DFT results

Si, Sn-Au pair (Sn$_{\mathrm{Si}}$–Au$_{\mathrm{Si}}$), net spin 1 μB at charge 0 and 0 μB at charge -1 by DD-r2SCAN (remark: such values missed their lab check) => vertical transition energy for radiative electron capture, initial charge state 0 0.25 eV, optical ionization energy (vertical) for electron detrapping from charge -1 0.52 eV, vertical emission energy for radiative hole capture at charge state -1 0.63 eV, vertical photoionization energy for hole emission from charge state 0 0.90 eV
β-Ga$_2$O$_3$, H-vacancy pair (H$_{\mathrm{i}}$–V$_{\mathrm{Ga}}$), on the Ga site with 4 O neighbours at a mean 1.84 Å, net spin 1 μB at charge +1 and 2 μB at charge 0, in a metastable form at charge +1 by HSE06 (remark: may be a broken-symmetry spin state; one charge is never the lowest (negative U); the spin is unsure; such energies were too low in their lab check) => vertical transition energy for radiative electron capture, initial charge state +1 2.00 eV
4H-SiC (P6$_3$mc), B-As pair (B$_{\mathrm{C}}$–As$_{\mathrm{Si}}$), on the quasi-cubic site of C and the quasi-cubic site of Si, net spin 1 μB at charge +1 and 0 μB at charge 0 by HISS (remark: such values missed their lab check) => vertical transition energy for radiative electron capture, initial charge state +1 2.94 eV, vertical photoionization energy for hole emission from charge state +1 0.74 eV
HfO2 (Pca21), C on O's site, on the O site with 4 Hf neighbours at a mean 2.18 Å, net spin 1 μB at charge +5 and 0 μB at charge +4 by DD-r2SCAN (remark: it has rearranged away from the named sites; one charge is never the lowest (negative U); an unsure charge correction; a lower structure may be missing; such values missed their lab check) => vertical transition energy for radiative electron capture, initial charge state +5 3.14 eV, optical ionization energy (vertical) for electron detrapping from charge +4 6.50 eV, vertical emission energy for radiative hole capture at charge state +4 0.37 eV, vertical photoionization energy for hole emission from charge state +5 3.73 eV
cubic diamond (C), H-S pair (H$_{\mathrm{i}}$–S$_{\mathrm{C}}$), net spin 0 μB at charge +1 and 1 μB at charge 0 by HSE06 (remark: such energies were too low in their lab check) => vertical transition energy for radiative electron capture, initial charge state +1 0.86 eV, optical ionization energy (vertical) for electron detrapping from charge 0 1.78 eV, vertical emission energy for radiative hole capture at charge state 0 3.51 eV, vertical photoionization energy for hole emission from charge state +1 4.44 eV
sapphire (Al$_2$O$_3$), W in an interstitial position (W$_{\mathrm{i}}$), net spin 1 μB at charge +3 and 2 μB at charge +2, in a metastable form at charge +3 by DD-r2SCAN (remark: one charge is never the lowest (negative U); the same atoms are lower as another defect; such values missed their lab check) => vertical transition energy for radiative electron capture, initial charge state +3 4.84 eV, optical ionization energy (vertical) for electron detrapping from charge +2 7.23 eV, vertical emission energy for radiative hole capture at charge state +2 2.92 eV, vertical photoionization energy for hole emission from charge state +3 5.31 eV
bixbyite In$_2$O$_3$ (Ia$\bar{3}$), vacancy-Zn pair (V$_{\mathrm{In}}$–Zn$_{\mathrm{In}}$), on the In site with 6 O neighbours at a mean 2.18 Å and the In site with 6 O neighbours at a mean 2.19 Å, net spin 4 μB at charge +2 and 3 μB at charge +1 by DD-r2SCAN (remark: the same atoms are lower as another defect; the spin is unsure; such values missed their lab check) => vertical transition energy for radiative electron capture, initial charge state +2 1.36 eV
low quartz (SiO$_2$), Ag at the Si position (Ag$_{\mathrm{Si}}$), net spin 1 μB at charge -2 and 0 μB at charge -3, in a metastable form at charge -3 by HISS (remark: an unsure charge correction; such values missed their lab check) => vertical transition energy for radiative electron capture, initial charge state -2 0.39 eV, optical ionization energy (vertical) for electron detrapping from charge -3 3.96 eV, vertical emission energy for radiative hole capture at charge state -3 5.02 eV, vertical photoionization energy for hole emission from charge state -2 8.58 eV
MgO, H in an interstitial position (H$_{\mathrm{i}}$), net spin 1 μB at charge 0 and 0 μB at charge -1 by HISS (remark: one charge is never the lowest (negative U); such values missed their lab check) => vertical transition energy for radiative electron capture, initial charge state 0 0.76 eV, optical ionization energy (vertical) for electron detrapping from charge -1 5.11 eV, vertical emission energy for radiative hole capture at charge state -1 2.70 eV, vertical photoionization energy for hole emission from charge state 0 7.05 eV